Calculated properties

We ran r2SCAN on CaO₆Sr₅ (C2/m) and found that its volume is 16.6 Å³ per atom.

We ran HSE06 on ordered Mo₀.₅W₀.₅Si₂ (Cmmm) and found that its lowest optical phonon at the zone centre (negative if imaginary) is 192.5 cm⁻¹.

We ran HSE03 on ordered Ba₀.₅Ca₀.₅HOAt (Cm) and found that its theoretical band gap is 3.40 eV.

When C₆Ti₃VZr₂ (P4/mmm) is calculated with PET-MAD-S 1.6 (machine-learned potential), the volume is 11.1 Å³ per atom.

When CHf₂N₅V₄ (P3m1) is calculated with PBEsol, the elastic constant C33 is 504.5 GPa, the elastic constant C44 is 186.6 GPa, the Poisson's ratio (Hill average) is 0.273, the longitudinal speed of sound in a polycrystal is 7.447 km/s, the transverse speed of sound in a polycrystal is 4.162 km/s and the elastic Debye temperature is 650.5 K.

When C₃Hf₂Ti₂ (I4/mmm) is calculated with SevenNet-0 (machine-learned potential), the formation energy is -0.77 eV per atom.

When PbSnTe₂ (R3m) ([1-100] axis strained uniaxially by +1.2%) is calculated with optB88-vdW, the volume is 35.2 Å³ per atom.

When AgLiTe (F-43m) is calculated with LDA, the theoretical smallest direct gap is 0.319 eV.

We ran r2SCAN on Al₃AuLa (I4mm) and found that its phonon-limited resistivity at 300 K is 14.5 μΩ cm.

When Co3N (P6322) is calculated with PBEsol, the theoretical band gap is 0.00 eV.

We ran PBEsol on HLiTe (P2₁/m) (remark: without LO-TO splitting) and found that its highest zone-center phonon is 1930 cm⁻¹.

When PSeSn (Immm) is calculated with PET-OMat-S (machine-learned potential), the formation energy is 0.02 eV per atom.